Compound & Symmetry & System & Theory & Remark & Highest zone-center phonon [cm⁻¹] \\
\hline
tetragonal strontium hafnate & I4/mcm & +1.5% biaxial strain in (110), no Poisson relaxation & r²SCAN & without LO-TO splitting & 799 \\
AlMo5 & Cmmm & - & EAM (force field) & without LO-TO splitting & 301 \\
Sc2SnTe4 & Cmmm & - & PET-OMat-S (machine-learned potential) & without LO-TO splitting & 208 \\
Tl4SbPBi2 & I-4 & - & r²SCAN & without LO-TO splitting & 251 \\